Relaxed structures from a DFT study of these cases:
- an O vacancy with added N near the interface of amorphous La2O3 on amorphous HfO2
- an O vacancy near the interface of amorphous La2O3 on amorphous HfO2

They can include metastable forms and reference structures, such as a clean host or a free molecule. Learned potentials proposed many of the starting structures, and made any amorphous part.

A periodic cell (Hf40La36NO133, charge +3), relaxed in r2SCAN:
210
Lattice="11 0 0 0 11 0 0 0 24.8596" pbc="T T T"
La 1.859 9.009 0.07
O 4.434 6.199 0.229
O 8.265 2.216 0.34
Hf 9.616 7.048 0.359
La 1.272 4.593 0.509
O 0.655 10.731 0.8
O 0.535 7.192 0.996
La 7.591 10.629 0.955
La 4.275 1.991 1.064
La 7.443 4.311 1.432
O 8.796 8.507 1.379
O 0.259 2.919 1.602
O 5.811 8.567 1.565
O 9.297 5.636 1.811
O 2.828 8.455 2.022
O 3.295 3.994 2.094
O 5.869 0.648 2.301
La 4.042 6.16 2.724
La 0.53 0.622 2.887
O 6.27 5.739 2.969
La 4.423 9.809 3.098
O 9.098 0.132 3.178
O 3.041 0.962 3.163
La 7.641 7.702 3.305
La 0.773 7.696 3.423
O 7.753 3.317 3.575
La 10.161 4.084 3.722
O 1.296 5.454 3.937
La 7.364 1.037 4.168
La 2.655 3.141 4.203
O 9.671 7.768 4.415
O 6.495 9.477 4.391
O 0.968 9.871 4.362
O 0.414 2.346 4.555
O 3.826 7.936 4.697
O 4.114 4.827 4.878
La 6.417 4.554 5.254
La 9.832 9.929 5.634
O 7.215 6.655 5.706
O 9.586 4.192 5.941
La 2.577 10.606 6.038
O 8.512 0.78 6.22
La 2.551 6.29 6.306
La 5.538 8.269 6.308
O 2.568 1.931 6.428
O 0.59 7.5 6.471
La 9.513 6.418 6.58
O 5.905 2.955 6.915
O 5.062 10.532 6.924
La 0.182 2.465 6.968
O 0.529 10.741 7.073
O 2.991 8.707 7.531
O 1.471 4.415 7.609
O 9.097 8.768 7.573
La 6.78 0.987 7.742
O 4.235 5.569 7.792
La 3.77 3.251 7.982
La 0.669 8.763 8.425
O 5.757 7.861 8.78
O 9.448 6.048 8.908
La 4.331 9.855 9.193
O 0.431 1.921 9.293
La 7.918 8.331 9.427
O 4.397 1.275 9.495
O 6.739 10.415 9.639
O 7.86 2.016 9.726
La 8.123 4.414 9.89
La 0.776 5.01 9.935
La 4.135 6.465 9.864
O 1.883 7.139 9.906
O 2.003 10.276 9.944
La 9.72 0.621 10.345
O 3.075 4.065 10.339
O 10.053 9.196 10.621
La 2.187 1.404 10.69
O 10.001 3.806 10.791
La 6.186 1.174 11.272
O 7.697 6.415 11.432
O 4.031 8.645 11.488
O 6.3 3.883 11.64
La 1.502 8.814 11.693
O 8.137 10.827 12.142
O 0.009 1.153 12.271
O 4.67 5.993 12.316
O 10.965 6.984 12.276
O 3.951 1.589 12.366
N 7.556 3.741 12.401
O 1.212 4.638 12.497
La 9.074 8.077 12.645
La 3.444 3.93 12.762
Hf 6.607 5.609 12.936
La 10.09 3.246 12.969
O 7.432 2.59 13.217
O 2.103 10.736 13.204
Hf 4.352 7.819 13.263
O 2.371 7.517 13.538
O 6.454 7.665 13.561
O 6.036 0.624 13.807
Hf 0.907 6.179 13.84
Hf 3.906 0.412 14.049
Hf 8.132 0.064 14.064
O 9.994 9.88 14.128
Hf 0.524 0.502 14.232
O 5.51 4.359 14.399
O 4.385 9.46 14.471
O 9.588 1.414 14.615
O 1.208 2.349 14.624
O 7.893 5.921 14.635
O 10.683 4.652 14.725
O 2.533 5.05 14.868
O 10.37 7.31 14.895
O 4.165 2.131 15.03
Hf 6.219 2.463 15.005
O 4.698 6.961 15.32
O 7.71 9.342 15.301
Hf 6.723 7.388 15.624
O 7.495 1.02 15.865
O 2.691 10.96 15.885
Hf 1.217 3.805 16.019
Hf 9.37 5.505 16.049
Hf 9.773 8.912 16.047
O 8.171 3.548 16.053
Hf 4.291 4.964 16.082
O 0.022 0.043 16.249
Hf 3.979 9.215 16.444
O 5.114 0.152 16.465
Hf 9.375 1.514 16.814
O 0.423 5.748 16.828
O 8.57 7.332 16.769
O 5.516 3.1 16.873
O 2.995 3.512 16.891
O 5.84 8.604 17.102
Hf 6.838 10.439 17.13
Hf 3.764 1.62 17.221
O 10.746 2.989 17.17
O 6.023 5.646 17.233
O 2.271 8.431 17.15
O 8.855 10.454 17.44
O 3.418 6.114 17.547
Hf 1.463 10.375 17.585
O 10.883 8.902 17.723
Hf 7.177 3.811 17.855
O 8.835 5.059 18.018
O 1.87 1.427 18.053
O 7.916 1.911 18.222
O 3.516 10.368 18.25
Hf 1.459 6.658 18.271
Hf 4.872 6.282 18.942
O 10.127 1.086 19.004
O 1.444 4.562 18.955
O 6.288 10.371 19.036
O 4.638 1.718 19.131
Hf 0.589 2.692 19.17
O 8.492 8.477 19.185
Hf 8.941 6.513 19.345
Hf 9.848 10.015 19.319
O 10.909 6.968 19.649
O 0.91 10.34 19.568
O 6.867 6.514 19.745
O 4.467 4.581 19.785
O 7.074 3.515 19.862
O 2.765 6.681 20.027
O 4.811 8.028 19.984
Hf 4.485 10.81 19.974
Hf 6.722 8.641 20.19
O 9.955 3.327 20.308
Hf 8.45 1.899 20.351
O 1.72 2.652 20.826
Hf 5.285 2.892 20.757
Hf 2.458 4.725 20.79
O 8.532 10.768 20.779
O 3.145 9.671 21.112
O 10.354 9.091 21.243
O 9.11 5.877 21.314
O 5.73 9.946 21.432
O 0.671 5.219 21.51
Hf 1.223 9.953 21.473
O 4.14 1.072 21.648
O 6.729 1.704 21.592
Hf 3.656 7.694 21.799
O 7.65 7.969 21.82
O 3.734 3.526 21.968
Hf 10.872 7.028 22.006
Hf 10.145 4.05 22.308
O 6.103 4.258 22.293
O 9.107 2.205 22.403
O 1.578 8.128 22.422
O 3.029 5.889 22.514
Hf 7.347 5.945 22.457
O 1.071 0.469 22.646
O 5.405 6.751 22.618
Hf 8.64 9.575 22.567
Hf 2.479 2.041 22.775
Hf 4.988 10.73 23.148
O 0.651 3.135 23.396
O 8.38 4.399 23.392
Hf 7.258 2.57 23.465
O 9.841 8.174 23.466
Hf 4.486 4.796 23.572
O 4.088 8.842 23.639
O 10.596 5.753 23.675
O 6.696 9.463 23.837
O 9.009 10.809 23.978
O 3.349 0.626 24.123
O 6.04 1.016 24.209
O 3.072 3.404 24.296
O 7.43 6.632 24.398
La 10.474 1.431 24.529
Hf 5.706 7.788 24.593
O 5.8 3.627 24.743

A periodic cell (Hf40La36NO133, charge +2, net moment 1 μB), relaxed in r2SCAN:
210
Lattice="11 0 0 0 11 0 0 0 24.8596" pbc="T T T"
La 1.946 9.259 0.019
O 8.244 2.222 0.339
O 4.422 6.204 0.281
Hf 9.602 7.165 0.269
La 1.127 4.82 0.401
O 0.52 7.485 0.751
La 7.595 10.613 0.895
O 0.683 10.876 0.887
La 4.431 1.977 1.09
La 7.506 4.412 1.379
O 8.861 8.574 1.424
O 0.26 3.002 1.539
O 5.898 8.639 1.536
O 9.486 5.645 1.627
O 2.847 8.602 2.01
O 6.018 0.626 2.32
O 4.283 3.712 2.541
La 3.98 6.038 2.747
O 1.496 5.645 2.908
La 0.744 0.776 2.977
O 6.367 5.854 2.97
La 0.756 7.891 3.152
La 4.539 9.788 3.177
O 3.222 0.819 3.253
La 7.725 7.769 3.349
O 9.419 0.23 3.44
O 8.043 3.504 3.483
La 10.525 4.207 3.559
La 7.516 1.262 4.094
O 9.776 7.734 4.416
O 1.011 9.926 4.433
O 0.985 2.605 4.529
O 6.685 9.495 4.531
La 3.449 2.776 4.574
O 3.918 8.176 4.903
La 6.466 4.632 5.005
O 4.087 5.078 4.982
O 5.774 2.436 5.636
La 9.833 10 5.633
O 7.312 6.64 5.718
O 10.024 4.268 5.844
La 2.601 10.425 6.144
O 8.535 0.894 6.258
La 5.741 8.293 6.414
La 2.733 6.363 6.526
O 0.683 7.39 6.548
La 9.568 6.436 6.585
O 2.724 1.809 6.713
La 0.407 2.584 6.845
O 5.051 10.443 7.093
O 0.533 10.722 7.159
La 6.645 1.082 7.507
O 9.096 8.702 7.614
O 1.684 4.395 7.749
O 3.022 8.583 7.708
O 4.451 5.509 7.973
La 3.877 3.246 8.301
La 0.601 8.717 8.487
O 9.52 5.967 8.962
O 5.863 8.003 8.982
O 6.465 2.908 9.101
La 4.246 9.79 9.294
O 0.332 2.24 9.414
O 4.234 1.111 9.592
La 8.027 8.511 9.628
O 7.408 10.919 9.559
La 7.923 4.586 9.847
La 0.703 4.932 9.968
La 4.123 6.475 10.005
O 1.829 7.025 9.964
O 1.965 10.214 9.995
La 9.668 0.573 10.333
O 3.078 3.986 10.418
O 9.732 3.376 10.535
O 10.187 9.289 10.466
La 2.139 1.27 10.88
La 6.095 1.397 11.105
O 3.972 8.515 11.531
O 7.664 6.183 11.574
La 1.375 8.739 11.758
O 8.376 1.238 12.104
O 6.554 3.538 12.083
O 0.099 1.016 12.267
O 4.671 5.851 12.316
O 10.862 6.936 12.312
O 3.911 1.581 12.361
O 7.741 9.652 12.358
O 1.099 4.553 12.452
La 9.953 3.067 12.936
La 3.345 3.873 12.86
La 8.828 7.816 13.025
Hf 6.598 5.381 13.121
O 2.158 10.692 13.166
N 7.453 3.475 13.332
Hf 4.304 7.689 13.314
O 6.09 0.815 13.626
O 2.308 7.399 13.551
Hf 8.097 0.072 13.685
Hf 0.802 6.093 13.833
O 6.317 7.389 13.756
Hf 3.958 0.374 14.043
O 9.979 9.824 14.149
Hf 0.554 0.412 14.251
O 4.423 9.414 14.39
O 5.288 4.439 14.516
O 9.643 1.392 14.583
O 1.262 2.271 14.589
O 10.626 4.544 14.723
O 7.92 5.902 14.766
Hf 6.311 2.532 14.93
O 2.436 4.998 14.897
O 4.176 2.095 15.012
O 10.343 7.229 15.002
O 7.675 9.083 15.449
O 4.5 7.071 15.492
O 7.497 0.882 15.705
Hf 6.631 7.234 15.81
O 2.628 10.873 15.806
O 8.088 3.434 16.026
Hf 1.158 3.687 15.989
Hf 9.394 5.407 16.128
Hf 9.722 8.902 16.087
Hf 4.162 4.92 16.157
O 5.072 0.051 16.336
O 10.985 10.999 16.263
Hf 3.95 9.088 16.373
Hf 9.318 1.441 16.717
O 5.471 3.051 16.859
O 2.936 3.452 16.903
O 0.398 5.661 16.866
O 8.626 7.19 16.982
Hf 6.813 10.368 17.025
Hf 3.773 1.564 17.166
O 10.678 2.938 17.153
O 5.956 5.616 17.23
O 2.235 8.381 17.168
O 5.766 8.534 17.215
O 8.82 10.442 17.429
O 3.344 6.063 17.635
Hf 1.461 10.336 17.567
O 10.856 8.898 17.758
Hf 7.117 3.708 17.86
O 1.849 1.402 17.998
O 8.782 4.91 18.051
O 7.873 1.846 18.179
O 3.51 10.361 18.194
Hf 1.411 6.615 18.288
O 10.089 1.079 19.04
O 1.412 4.524 18.992
Hf 4.824 6.268 18.984
O 6.235 10.389 18.961
O 4.599 1.721 19.11
Hf 0.575 2.646 19.165
Hf 8.874 6.529 19.213
O 8.462 8.512 19.19
Hf 9.836 10.03 19.307
O 10.845 6.956 19.642
O 0.915 10.371 19.553
O 6.83 6.524 19.664
O 4.42 4.569 19.837
O 7.016 3.45 19.856
Hf 4.449 10.822 19.928
O 4.764 7.991 20.041
O 2.703 6.664 20.072
Hf 6.67 8.665 20.117
Hf 8.42 1.885 20.328
O 9.936 3.307 20.296
O 8.47 10.783 20.748
O 1.706 2.622 20.837
Hf 5.231 2.867 20.786
Hf 2.411 4.699 20.823
O 3.128 9.678 21.111
O 10.331 9.141 21.21
O 9.046 5.885 21.262
O 5.725 9.992 21.376
O 0.622 5.228 21.485
Hf 1.204 9.982 21.463
O 4.104 1.088 21.63
O 6.686 1.692 21.62
Hf 3.593 7.682 21.815
O 7.541 7.987 21.77
Hf 10.812 7.051 21.915
O 3.697 3.52 22.046
Hf 10.098 4.063 22.264
O 6.081 4.275 22.261
O 9.07 2.218 22.389
Hf 7.318 5.973 22.444
O 1.522 8.158 22.411
Hf 8.543 9.611 22.511
O 2.967 5.883 22.565
O 1.077 0.453 22.707
O 5.353 6.731 22.657
Hf 2.44 2.063 22.848
Hf 4.989 10.76 23.096
O 9.672 8.119 23.317
Hf 7.243 2.597 23.449
O 0.627 3.155 23.356
O 8.36 4.427 23.388
Hf 4.466 4.806 23.6
O 10.577 5.783 23.634
O 4.101 8.873 23.614
O 6.695 9.48 23.802
O 9.071 10.767 23.951
O 3.354 0.623 24.111
O 6.049 1.012 24.203
O 3.041 3.471 24.44
O 7.403 6.667 24.406
La 10.451 1.485 24.572
Hf 5.676 7.801 24.606
O 5.831 3.651 24.703

A periodic cell (Hf40La36NO133, charge +2, net moment 1 μB), relaxed in r2SCAN:
210
Lattice="11 0 0 0 11 0 0 0 24.8596" pbc="T T T"
La 1.924 9.256 0.046
O 8.231 2.227 0.323
O 4.424 6.196 0.298
Hf 9.6 7.168 0.296
La 1.128 4.833 0.417
O 0.506 7.491 0.804
La 7.594 10.624 0.889
O 0.652 10.883 0.867
La 4.45 1.975 1.102
La 7.482 4.401 1.399
O 8.822 8.595 1.399
O 0.255 3.002 1.524
O 9.459 5.648 1.642
O 5.883 8.63 1.552
O 2.86 8.613 2.015
O 6.048 0.62 2.326
O 4.457 3.716 2.558
La 4.031 6.04 2.752
O 1.554 5.6 2.882
La 0.778 0.777 2.96
O 6.407 5.877 2.985
O 3.259 0.869 3.152
La 0.85 7.863 3.237
La 4.557 9.795 3.179
La 7.753 7.785 3.351
O 9.451 0.252 3.469
O 8.055 3.482 3.49
La 10.531 4.182 3.563
La 7.531 1.242 4.121
O 9.813 7.769 4.396
O 1.096 9.943 4.412
O 1.025 2.604 4.49
La 3.471 2.787 4.546
O 6.692 9.492 4.529
O 3.946 8.168 4.889
La 6.504 4.628 5.004
O 4.125 5.079 4.979
La 9.891 10.019 5.628
O 5.79 2.451 5.658
O 7.371 6.63 5.731
O 10.058 4.278 5.835
La 2.676 10.376 6.159
O 8.554 0.896 6.299
O 0.767 7.453 6.436
La 5.785 8.259 6.432
La 2.785 6.349 6.52
La 9.643 6.459 6.548
O 2.797 1.76 6.645
La 0.473 2.522 6.844
O 5.154 10.406 7.112
O 0.616 10.694 7.124
La 6.642 1.134 7.528
O 9.174 8.72 7.577
O 1.768 4.382 7.675
O 3.168 8.5 7.728
O 4.524 5.492 7.973
La 3.892 3.239 8.249
La 0.661 8.712 8.461
O 9.679 5.964 8.918
O 5.999 7.947 9.055
O 6.504 2.974 9.183
O 0.508 2.199 9.263
La 4.381 9.745 9.324
O 7.432 0.013 9.548
O 4.286 1.11 9.504
La 8.125 8.775 9.612
La 7.913 4.771 9.736
La 0.66 4.792 9.887
O 1.812 6.935 9.939
O 2.122 10.089 9.928
La 4.091 6.411 9.998
La 9.659 0.916 10.242
O 10.281 9.575 10.323
O 3.122 3.942 10.411
O 9.492 3.49 10.618
La 2.103 1.222 10.65
La 6.012 1.543 11.136
O 4.005 8.445 11.517
La 1.359 8.704 11.681
O 7.81 5.739 11.867
O 0.057 1.156 12.214
O 8.251 1.358 12.186
O 3.761 1.45 12.298
O 10.78 7.004 12.309
O 7.755 9.598 12.297
O 1.044 4.556 12.405
O 4.719 5.758 12.367
O 5.982 3.27 12.73
La 3.349 3.771 12.833
La 9.901 3.182 12.901
La 8.721 7.722 13.082
O 1.992 10.56 13.165
Hf 6.543 5.165 13.29
Hf 4.296 7.63 13.287
O 2.304 7.342 13.466
Hf 8.039 0.037 13.632
O 5.952 0.585 13.604
Hf 0.785 6.082 13.749
O 6.274 7.273 13.783
Hf 3.778 0.255 13.964
Hf 0.424 0.431 14.146
O 9.868 9.852 14.127
O 4.339 9.352 14.376
O 9.603 1.423 14.555
O 1.213 2.244 14.59
N 7.839 3.457 14.594
O 10.65 4.59 14.733
Hf 6.01 2.291 14.826
O 5.304 4.447 14.798
O 7.917 5.949 14.846
O 3.969 2.02 14.92
O 2.385 5.011 14.868
O 10.346 7.271 15.019
O 7.621 9.059 15.443
O 4.437 7.09 15.521
O 7.473 0.897 15.667
Hf 6.593 7.213 15.847
O 2.613 10.821 15.822
O 8.324 3.613 15.873
Hf 1.143 3.652 15.967
Hf 9.692 8.943 16.08
Hf 4.007 5.072 16.157
Hf 9.494 5.554 16.158
O 10.953 10.97 16.215
O 5.051 0.051 16.307
Hf 3.91 9.087 16.381
Hf 9.36 1.383 16.659
O 5.581 2.755 16.825
O 2.956 3.466 16.88
O 0.426 5.682 16.915
O 8.621 7.259 17.02
Hf 6.78 10.364 17.001
O 10.681 2.901 17.147
Hf 3.747 1.534 17.161
O 2.203 8.392 17.198
O 5.735 8.534 17.232
O 5.888 5.571 17.283
O 8.786 10.463 17.433
Hf 1.432 10.339 17.563
O 3.317 6.144 17.718
Hf 7.056 3.704 17.842
O 10.821 8.924 17.753
O 1.816 1.405 17.982
O 8.722 4.927 17.991
O 8.009 1.958 18.113
O 3.493 10.379 18.196
Hf 1.388 6.656 18.356
O 6.216 10.419 18.943
O 1.399 4.543 19.018
Hf 4.817 6.264 19.039
O 10.116 1.053 19.121
O 4.533 1.729 19.127
Hf 0.558 2.662 19.176
Hf 8.838 6.522 19.226
O 8.451 8.509 19.222
Hf 9.835 10.014 19.338
O 0.93 10.315 19.56
O 6.814 6.535 19.678
O 10.803 6.991 19.665
O 6.932 3.453 19.778
O 4.364 4.574 19.871
Hf 4.426 10.835 19.938
O 2.659 6.688 20.136
O 4.749 8.002 20.075
Hf 6.652 8.693 20.123
Hf 8.42 1.892 20.311
O 9.902 3.348 20.268
O 8.43 10.784 20.738
O 1.682 2.631 20.848
Hf 5.185 2.867 20.798
Hf 2.378 4.706 20.859
O 10.312 9.171 21.241
O 3.131 9.697 21.16
O 9.019 5.897 21.269
O 5.727 10.031 21.376
O 0.586 5.253 21.489
Hf 1.199 9.994 21.485
O 4.095 1.104 21.645
O 6.688 1.73 21.582
O 7.503 7.996 21.778
Hf 10.781 7.072 21.942
Hf 3.565 7.679 21.852
O 3.672 3.527 22.072
O 6.067 4.284 22.239
Hf 10.082 4.075 22.263
O 9.068 2.224 22.354
O 1.496 8.174 22.44
Hf 7.298 5.982 22.458
Hf 8.513 9.621 22.515
O 2.93 5.884 22.612
O 1.059 0.477 22.71
O 5.324 6.725 22.67
Hf 2.427 2.069 22.876
Hf 4.958 10.749 23.106
O 9.634 8.128 23.335
Hf 7.235 2.6 23.436
O 0.621 3.176 23.355
O 8.349 4.426 23.378
Hf 4.458 4.808 23.614
O 10.559 5.801 23.646
O 4.083 8.864 23.637
O 6.67 9.482 23.811
O 9.044 10.799 23.928
O 3.335 0.621 24.12
O 6.035 1.016 24.178
O 7.382 6.661 24.413
O 3.038 3.471 24.472
La 10.442 1.502 24.571
Hf 5.668 7.801 24.624
O 5.835 3.654 24.679

A periodic cell (Hf40La36NO133, charge +1), relaxed in r2SCAN:
210
Lattice="11 0 0 0 11 0 0 0 24.8596" pbc="T T T"
La 1.954 9.254 0.03
O 8.248 2.221 0.349
O 4.426 6.2 0.291
Hf 9.623 7.16 0.285
La 1.138 4.816 0.43
O 0.531 7.489 0.783
La 7.617 10.602 0.906
O 0.689 10.877 0.864
La 4.438 1.97 1.104
La 7.523 4.415 1.382
O 8.84 8.558 1.42
O 0.278 2.998 1.531
O 9.52 5.618 1.61
O 5.896 8.62 1.56
O 2.877 8.609 2.013
O 6.041 0.607 2.314
O 4.299 3.739 2.52
La 4.027 6.042 2.771
O 1.543 5.632 2.924
La 0.776 0.775 2.959
O 6.411 5.846 2.995
O 3.257 0.861 3.16
La 0.821 7.885 3.199
La 4.558 9.799 3.193
O 9.443 0.187 3.375
La 7.737 7.784 3.376
O 8.081 3.493 3.468
La 10.539 4.207 3.584
La 7.565 1.251 4.064
O 9.804 7.742 4.392
O 1.099 9.938 4.4
O 0.986 2.594 4.503
La 3.458 2.794 4.55
O 6.694 9.499 4.553
O 3.948 8.186 4.927
La 6.531 4.608 5.023
O 4.147 5.071 5.008
O 5.801 2.395 5.505
La 9.9 10.017 5.618
O 10.007 4.303 5.838
O 7.346 6.632 5.754
O 8.652 0.956 6.221
La 2.68 10.39 6.169
La 2.761 6.393 6.54
O 0.738 7.501 6.484
La 5.784 8.275 6.478
La 9.63 6.487 6.578
O 2.774 1.802 6.663
La 0.409 2.517 6.85
O 5.116 10.418 7.14
O 0.618 10.701 7.104
La 6.687 1.121 7.441
O 9.054 8.788 7.537
O 1.676 4.414 7.67
O 3.131 8.558 7.763
O 4.43 5.546 8.015
La 3.799 3.282 8.261
La 0.67 8.76 8.504
O 6.528 2.976 8.816
O 9.643 6.096 8.933
O 5.972 7.992 9.098
O 0.403 2.126 9.265
La 4.379 9.822 9.373
O 7.393 0.12 9.571
O 4.22 1.206 9.551
La 8.129 8.832 9.612
La 7.78 4.829 9.673
La 0.582 4.875 9.894
O 1.796 6.968 9.991
O 2.129 10.158 9.97
La 4.113 6.433 10.078
La 9.588 1.012 10.259
O 10.268 9.668 10.276
O 2.842 3.843 10.415
O 9.381 3.534 10.619
La 2.049 1.28 10.726
La 5.909 1.926 11.025
O 5.842 4.303 11.138
O 3.955 8.489 11.566
La 1.367 8.779 11.733
O 7.87 6.013 11.769
O 10.865 1.219 12.253
O 3.826 1.613 12.344
O 7.912 9.877 12.267
O 7.912 1.828 12.437
O 10.78 7.141 12.385
O 0.934 4.697 12.452
O 4.395 5.84 12.499
La 3.103 3.851 12.836
La 9.806 3.341 12.946
Hf 6.406 5.166 12.862
La 8.673 7.816 13.075
N 7.267 2.969 13.216
O 1.988 10.756 13.157
Hf 4.232 7.683 13.369
O 6.263 7.26 13.648
O 2.214 7.531 13.627
O 5.956 0.642 13.726
Hf 8.018 0.138 13.753
Hf 0.729 6.223 13.864
Hf 3.841 0.361 13.996
Hf 0.384 0.541 14.195
O 9.868 9.913 14.224
O 4.343 9.423 14.444
O 5.389 4.332 14.522
O 9.543 1.499 14.572
O 1.222 2.351 14.563
O 10.603 4.622 14.763
O 7.883 5.819 14.787
O 2.407 5.042 14.892
O 4.092 2.041 15.029
Hf 6.181 2.37 14.986
O 10.267 7.269 15.022
O 7.605 9.038 15.391
O 4.488 7.021 15.477
O 7.471 0.833 15.745
Hf 6.585 7.149 15.743
O 2.654 10.881 15.873
Hf 1.123 3.746 15.996
O 8.095 3.386 16.106
Hf 4.152 4.894 16.123
Hf 9.665 8.924 16.088
Hf 9.334 5.421 16.16
O 10.975 0.113 16.256
Hf 3.924 9.112 16.424
O 5.085 0.072 16.454
Hf 9.276 1.49 16.741
O 5.413 3.021 16.892
O 2.902 3.451 16.881
O 0.371 5.699 16.887
O 8.577 7.202 16.997
Hf 6.791 10.295 17.054
Hf 3.733 1.552 17.194
O 10.672 2.964 17.175
O 5.935 5.583 17.218
O 2.215 8.38 17.196
O 5.741 8.478 17.208
O 8.792 10.443 17.43
O 3.337 6.035 17.617
Hf 1.421 10.367 17.557
O 10.828 8.946 17.733
Hf 7.08 3.697 17.868
O 1.83 1.403 18.044
O 8.743 4.915 18.086
O 7.84 1.834 18.221
O 3.47 10.35 18.243
Hf 1.411 6.621 18.298
O 10.073 1.087 19.041
O 1.41 4.528 18.996
Hf 4.809 6.264 18.969
O 6.218 10.35 18.985
O 4.581 1.713 19.142
Hf 0.562 2.659 19.175
Hf 8.86 6.536 19.226
O 8.444 8.522 19.204
Hf 9.819 10.039 19.314
O 10.838 6.977 19.639
O 0.892 10.363 19.561
O 6.814 6.524 19.666
O 4.419 4.569 19.839
O 7.008 3.456 19.875
Hf 4.439 10.815 19.949
O 4.748 7.981 20.048
O 2.703 6.659 20.071
Hf 6.654 8.645 20.142
Hf 8.411 1.892 20.34
O 9.929 3.312 20.31
O 1.702 2.632 20.847
Hf 5.228 2.865 20.797
Hf 2.41 4.698 20.829
O 8.466 10.793 20.764
O 3.119 9.675 21.13
O 10.318 9.142 21.221
O 9.043 5.887 21.271
O 5.714 9.976 21.4
O 0.619 5.235 21.482
Hf 1.194 9.981 21.467
O 6.682 1.69 21.632
O 4.103 1.083 21.654
Hf 3.593 7.679 21.826
O 7.545 7.977 21.787
Hf 10.806 7.055 21.923
O 3.697 3.521 22.053
Hf 10.103 4.066 22.277
O 6.082 4.275 22.273
O 9.071 2.222 22.403
O 1.518 8.154 22.416
Hf 7.319 5.967 22.462
Hf 8.542 9.609 22.52
O 2.968 5.881 22.57
O 1.076 0.46 22.702
O 5.354 6.731 22.669
Hf 2.444 2.062 22.856
Hf 4.986 10.757 23.116
O 9.676 8.122 23.334
O 0.633 3.16 23.362
O 8.366 4.427 23.402
Hf 7.245 2.593 23.462
Hf 4.468 4.802 23.614
O 10.588 5.788 23.639
O 4.102 8.865 23.627
O 6.697 9.474 23.819
O 9.073 10.772 23.949
O 3.352 0.616 24.124
O 6.054 1.009 24.211
O 3.049 3.465 24.445
O 7.402 6.659 24.419
La 10.455 1.49 24.576
Hf 5.681 7.797 24.623
O 5.841 3.654 24.709
